TiMo$_5$Al$_2$C$_4$ (P3m1) (constrained to the TiNb$_5$Al$_2$C$_4$ lattice) was studied in mBEEF, where its electronic DOS in a window of about ±0.4 eV centered on the Fermi energy equals 0.695 states/eV per atom.
Sb$_3$O$_4$I (P4/mmm) was studied in LAK (remark: doubtful: it includes the strain energy of another functional's geometry), where its formation energy from the elements equals -1.17 eV/atom.
WRu$_3$Si$_4$ (R3) (sheared by +1.5% between the [11$\bar{2}$0] and [1$\bar{1}$00] axes) was studied in DFT (r2SCAN) (remark: without LO-TO splitting), where its highest optical phonon frequency at Γ equals 438 cm^-1.
Within hybrid DFT (HSE06), KSr$_2$O$_6$I (R$\bar{3}$) (biaxially strained by -1.5% in the (11$\bar{2}$0) plane) is found to have a calculated direct band gap of 5.155 eV.